Computed values

a-SiCN:H with 21 at.% H (modeled as Si46N32C26H28), reaction Si-N + H2 → Si-H + H-N of one molecule with one Si-N bond, search over bonds of this kind, lowest result / PBE0-D3(BJ) on r²SCAN+rVV10 geometries (remark: the same calculation in r2SCAN+rVV10 missed its lab check on reaction energies; the glass is a bond-switching model; this glass's gap and easiest reactions may be those of defects) / energy of the product minus that of the free molecule plus the empty glass: -1.03 eV
the reaction CH2CHCHC* → CHCHCHC* + H* on Co(0001) / optB88-vdW//rev-vdW-DF2 (remark: not checked against measurements) / ΔrE for separately adsorbed species: -0.09 eV
SiFI3* → SiFI2* + I* on the Mo/Si-terminated (110) surface of tetragonal MoSi2 / optB88-vdW//rev-vdW-DF2 (remark: not checked against measurements) / ΔrE for separately adsorbed species: -0.66 eV
otherwise H-terminated InN(0001), reaction SiH4(g) + NH2* → NH(SiH3)* + H2(g) (exchange with a surface group; the molecule's Si atom gives one of its own H atoms to the leaving group, and takes the surface's) at a surface In atom, 75% H coverage of the top-layer atoms, H bonded to a neighbouring In, lateral cell area 1.30 nm² / ωB97M-V//r²SCAN+rVV10 (remark: not checked against measurements; the surface rearranged as it relaxed) / reaction energy ΔE, separated reactants → separated products: -0.31 eV
Ge(111) surface with each topmost Ge atom bonded to one H atom, etch step (*Ge)SiBr3 → *GeBr + SiBr2(g) (SiBr2 leaving), computational cell spanning 1.25 nm² in the surface plane / RPBE//r²SCAN+rVV10 (remark: not checked against measurements) / reaction energy to the adsorbed products, before desorption: 1.08 eV
reaction Al(acac)I* → Al(acac)* + I* on Al/Cu-terminated η2-CuAl(001) (axes b < c < a), acac: acetylacetonate / rev-vdW-DF2 (remark: this method puts whole depositions too far uphill) / ΔrE for separately adsorbed species: 0.35 eV
amorphous phase of SrTiO3, reaction Ti-O + HF → Ti-F + H-O of one molecule with one Ti-O bond, single site picked for low TS energy, d(Ti–O) = 1.79 Å, attacked Ti coordination 5 O, leaving O coordination 2 Ti + 1 Sr, angles to the bond at that O = 106°, 157° / r²SCAN+rVV10 (remark: this method missed its lab check on reaction energies; a learned potential made the glass; other bonds change too; the search is unsure in glasses with a metal; the molecule falls apart with no barrier; the attacked bond doesn't fully break) / energy of the product minus that of the free molecule plus the empty glass: -1.66 eV
β-ZrF4(100) plus one ZrF4 formula unit, ligand transfer F* + Sn(acac)2 → acac* + SnF(acac), which hands acac to the added Zr atom (originally bonded to 6 F), simulation cell with a 1.54 nm² cross-section parallel to the surface / r²SCAN+rVV10 (remark: not checked against measurements; the product has a lower form) / overall reaction energy, separated reactants to separated products: -0.20 eV
elementary step NHNH* + * → NHN* + H* on Rh(100) / rev-vdW-DF2 (remark: not checked against measurements) / ΔrE for separately adsorbed species: 0.11 eV
reaction Hf(N(CH3)2)3(NH2)(Cp)* → Hf(N(CH3)2)3Cp(NH)* + H* on Hf/N-terminated HfN(100) / r²SCAN+rVV10//rev-vdW-DF2 (remark: this method puts whole depositions too far uphill) / ΔrE for separately adsorbed species: -1.06 eV
AlN(10-10), with one NH2 on each top Al and one H on each top N, etch step *Al + *NH2 + HI(g) → *Al-I + NH3(g) (HI turning NH2 into NH3), 0.93 nm² cell / rev-vdW-DF2//r²SCAN+rVV10 (remark: not checked against measurements) / overall reaction energy (isolated reactants to isolated products): -0.60 eV / reaction energy from separated reactants to separated products at the most favorable site found: -0.69 eV
otherwise unpassivated In0.5Ga0.5As(110) surface, reaction H* + H* → H2(g) (recombinative desorption) at two bonded surface atoms (Ga-H and As-H), cell cross-section 1.46 nm² parallel to the surface / ωB97M-V//r²SCAN+rVV10 (remark: not checked against measurements; one random arrangement of the alloy) / ΔE to the non-interacting products (reaction energy): 0.13 eV / reaction energy to the adsorbed products, before desorption: 0.03 eV / energy needed to release the adsorbed product into the gas phase: 0.11 eV
dissociation of adsorbed CHCHC into adsorbed CHC and CH on the Ru/Si-terminated (110) surface of CsCl-structured RuSi bearing 14.4 Si atoms per nm², 0.97 nm² of surface per periodic cell / rev-vdW-DF2 (remark: not checked against measurements; the surface itself rearranges; an adsorbed state may be short-lived; the products may have a lower form, or attract) / ΔrE for separately adsorbed species: 0.00 eV
adsorbate-free anatase TiO2(101), reaction SiH3* → SiH2* + H* (further dissociation; following SiH3(NiPr2) → SiH3* + NiPr2*; the grafted Si is bonded to one O of the surface), cell cross-section 1.16 nm² parallel to the surface / RPBE//r²SCAN+rVV10 (remark: not checked against measurements) / ΔrE: 0.78 eV / ΔEr to the product at the lowest-energy site found: 0.59 eV
F–Si bond scission of SiF* to F* + Si* over Ir(100) / RPBE//rev-vdW-DF2 (remark: not checked against measurements) / ΔrE for separately adsorbed species: 1.87 eV
the reaction CH3NH2* → CH3NH* + H* on Al-terminated NiAl(100) / rev-vdW-DF2 (remark: not checked against measurements) / ΔrE for separately adsorbed species: -0.87 eV
F-terminated Si(100)-(2×1), one F per dimer atom, etch step (*Si)2SiF2 + Br(g) → (*Si)SiBrF2 + *Si• (Br• breaking the Si-Si back bond; once the site has reacted with 1 F2), simulation cell with a 1.18 nm² cross-section parallel to the surface / r²SCAN+rVV10 (remark: not checked against measurements; the path was followed in a higher electronic state; without the halogen atom's spin-orbit coupling) / product energy with respect to the separated reactants: -1.49 eV
surface reaction CH2CCHCO_ads → CHCCHCO_ads + H_ads on RuAl(110), Al/Ru termination / RPBE//rev-vdW-DF2 (remark: not checked against measurements) / ΔrE for separately adsorbed species: -0.58 eV
silicon-rich amorphous SiN:H network in which H makes up 13% of the atoms (Si52N56H16 cell), reaction Si-H + NH3 → Si-NH2 + H2 of one molecule with one Si-H bond, at one 1.49 Å bond picked for a low product, with the attacked Si bonded to 1 H, 2 N and 1 Si, and the leaving H to 1 Si / r²SCAN+rVV10 (remark: this method missed its lab check on reaction energies; the glass is a bond-switching model) / overall reaction energy from the separated molecule and glass to the reacted glass and gaseous by-product (negative if exothermic): -0.86 eV
surface reaction TiI2* + H* ⟶ TiI* + HI* on the Si/Ti-terminated Ti5Si3(0001) slab / optB88-vdW//rev-vdW-DF2 (remark: this method puts whole depositions too far uphill; the program warned about an electronic state) / ΔrE for separately adsorbed species: 2.94 eV
ZrCl4* → ZrCl3* + Cl* on the Al-terminated D0₂₃ ZrAl3(110) surface / RPBE//rev-vdW-DF2 (remark: this method puts whole depositions too far uphill) / ΔrE for separately adsorbed species: 0.35 eV
bare germanium (001) wafer surface, 2×1 reconstructed, reaction P (second layer) + Ge (top layer) → P (top layer) + Ge (second layer) (direct exchange between the top two layers; the two bonded atoms swap places directly, with no adatom or vacancy to help), cell cross-section 2.56 nm² parallel to the surface / RPBE//r²SCAN+rVV10 (remark: not checked against measurements; the reference surface relaxed to a lower form) / ΔrE: -0.04 eV / ΔEr to the product at the lowest-energy site found: -0.08 eV
CH3CH2CH3* → CH3CH2CH2* + H* step on the (101) face of Al/Cu-terminated θ-CuAl2 / RPBE//rev-vdW-DF2 (remark: not checked against measurements) / ΔrE for separately adsorbed species: 0.42 eV
β-Si3N4(0001) with 6.0 NH2 and 6.0 NH per nm², etch step (*N)2SiF2 + HBr(g) → (*N)SiBrF2 + *NH (HBr breaking the Si-N back bond; once the site has reacted with 1 HF; the site also has a dative bond to *NH2), 1.50 nm² cell / HSE06-D3(BJ)//r²SCAN+rVV10 (remark: not checked against measurements; other bonds change too) / reaction energy from the separated reactants to the product, at the best site found: -0.86 eV
SiHCl3(ads) → SiHCl2(ads) + Cl(ads) on Si-terminated NiSi2(111), PF3-precovered at 1.7 nm⁻², 1.15 nm² of surface per periodic cell / r²SCAN+rVV10//rev-vdW-DF2 (remark: not checked against measurements; an adsorbed state may be short-lived) / ΔrE for separately adsorbed species: -1.20 eV
amorphous Al2O3 with 7.2 F per nm², ligand transfer F* + HCOOH → HCOO* + HF, which hands HCOO to a top Al atom (originally bonded to 2 O and 2 F), 1.11 nm² cell / HSE06-D3(BJ)//r²SCAN+rVV10 (remark: not checked against measurements; one patch of a glass that a learned potential made; the ligand ends on another atom; the surface is metastable, as it has a lower form) / ΔE from the most strongly bound state found to the isolated products: 1.25 eV
elementary step CF2O* + * → CF2* + O* on Pt(111) / RPBE//rev-vdW-DF2 (remark: not checked against measurements) / ΔrE for separately adsorbed species: 1.08 eV
amorphous GeSe2, reaction Se-Se + HCl → Se-Cl + H-Se of one molecule with one Se-Se bond, at one 2.35 Å bond picked as typical, with the attacked Se bonded to 1 Se and 1 Ge, and the leaving Se to 1 Se and 1 Ge at an angle of 99° to the bond / rev-vdW-DF2 on r²SCAN+rVV10 geometries (remark: the same calculation in r2SCAN+rVV10 missed its lab check on reaction energies; a learned potential made the glass) / energy of the product minus that of the free molecule plus the empty glass: 0.57 eV
elementary step AlBr2* + * → AlBr* + Br* on Mo(110) / r²SCAN+rVV10//rev-vdW-DF2 (remark: this method puts whole depositions too far uphill) / ΔrE for separately adsorbed species: -0.87 eV
reaction SiN(CH3)2* + H* → HN(CH3)2* + Si* on Sc/Si-terminated ScSi(010) (axes c < a < b) / RPBE//rev-vdW-DF2 (remark: not checked against measurements) / ΔrE for separately adsorbed species: -0.31 eV
hydroxylated monoclinic ZrO2(-111), with 2.3 terminal OH, 2.3 bridging OH and 2.3 H2O per nm², reaction O-H* + SiH3(NiPr2) → O-SiH3* + HNiPr2 (first ligand exchange), 1.33 nm² cell / rev-vdW-DF2//r²SCAN+rVV10 (remark: not checked against measurements) / reaction energy at the most stable site found, from separated reactants to separated products: -0.88 eV
the reaction Zr(CH3O)(CH3)* → Zr(CH3)* + CH3O* on Si-terminated ZrSi2(021) (axes c < a < b) / r²SCAN+rVV10//rev-vdW-DF2 (remark: this method puts whole depositions too far uphill) / ΔrE for separately adsorbed species: 0.07 eV